{"formula": "P63/mmc Ti(0001) on I-42d SiO2(101)", "xc": "r2SCAN+rVV10", "shortest interatomic distance across the interface [Å]": 2.08}
{"formula": "SnS on GaTe", "xc": "r2SCAN+rVV10 with HSE06 band edges", "remark": "this method failed a lab check: barrier for holes", "VBM of the bottom layer relative to the top layer [eV]": -0.572}
{"formula": "Cmcm Fe3Al2Si4(001) on R-3m MgCN2(01-12)", "xc": "r2SCAN+rVV10", "shortest interatomic distance across the interface [Å]": 1.85, "dipole-induced potential shift at the interface [eV]": 1.49}
{"formula": "interface of Ca₀.₅Pb₀.₅HfO₃ with SrTiO₃, (001) orientation, at the in-plane lattice constant of GdScO₃", "xc": "a dielectric-dependent hybrid + SOC", "remark": "this method failed a lab check: barrier for electrons", "CBM of the second layer relative to the first layer [eV]": -1.683}
{"formula": "Te₃SeO₈(001) (P1̄) with a Ru₇B₃(112̄0) (P6₃mc) overlayer", "xc": "r2SCAN+rVV10", "remark": "this method failed a lab check: work of separation", "W_sep [J/m2]": 1.82}
{"formula": "Ag₂ZnSnS₄(001) (I4̄2m)/PdSe(001) (P4₂/mbc) heterojunction", "xc": "r2SCAN+rVV10 with HSE06 band edges", "VBM of the film relative to the substrate [eV]": -0.28, "CBM of the film relative to the substrate [eV]": 0.14}
{"formula": "RbErO₂(101̄4) (R3̄m) with a TaSb₂(001) (C2/m) overlayer", "xc": "r2SCAN+rVV10", "shortest interatomic distance across the interface [Å]": 1.95, "dipole-induced potential shift at the interface [eV]": 3.69}
{"formula": "HgCdTe₂(001) (P4̄m2) [zincblende (100)]/InGaSb₂(001) (P4̄m2) [zincblende (100)] heterojunction, fit 2", "xc": "r2SCAN+rVV10 with dielectric-dependent hybrid r2SCAN band edges", "remark": "not checked against measurements", "VBM of the film relative to the substrate [eV]": -0.44, "CBM of the film relative to the substrate [eV]": 0.01}
{"formula": "TiSi(101) film on Si(001) substrate, La on the Ti site at the interface", "case": "sheet concentration of 0.84×10¹⁴ atoms/cm²", "xc": "r2SCAN", "remark": "another sort of site lies lower; an idealized interface; this method failed its lab check", "interfacial segregation energy relative to bulk TiSi [eV]": -1.44, "n-type SBH modulation by the interfacial dopant, relative to the undoped contact [eV]": -0.09}
{"formula": "SrZrO₃(010) (Pnma)/SiGe(110) (F4̄3m) heterojunction", "xc": "r2SCAN+rVV10 with HSE06 band edges", "VBM of the film relative to the substrate [eV]": -3.41, "CBM of the film relative to the substrate [eV]": 0.88}
{"formula": "H as an interstitial at the interface of PtSi(110) on Si(111)", "case": "1.3×10¹⁴ per cm²", "xc": "r2SCAN", "remark": "another sort of site lies lower; a lone dopant may differ; an idealized interface; this method failed its lab check", "electron Schottky barrier height [eV]": 0.51, "φB,p [eV]": 0.26}
{"formula": "WN(101̄2) (P6̄m2) with a SrHfO₃(010) (Pnma) overlayer", "xc": "r2SCAN+rVV10", "remark": "an idealized interface; this method failed its lab check", "inverse interface capacitance with both electronic and lattice screening [m²/F]": -0.8, "interface contribution to EOT (relaxed ions) [Å]": -0.3}
{"formula": "Hf₂N₂S(0001) (P3̄m1) with a VB₂(101̄2) (P6/mmm) overlayer", "xc": "r2SCAN+rVV10", "shortest interatomic distance across the interface [Å]": 1.56, "dipole-induced potential shift at the interface [eV]": -0.85}
{"formula": "Mo(110) deposited on rutile-type IrO₂(100)", "xc": "r2SCAN+rVV10", "interfacial distance [Å]": 1.38}
{"formula": "MgF₂(110) (P4₂/mnm)/InSb(110) (F4̄3m) heterojunction", "xc": "r2SCAN+rVV10 with HSE06 band edges", "VBM of the film relative to the substrate [eV]": -6.32}
{"formula": "crystalline Al/a-Al₂O₃", "xc": "r2SCAN", "remark": "a learned potential made the glass", "metal work function after separation from the dielectric [eV]": 4.107, "unrelaxed work of adhesion [J/m2]": 1.372}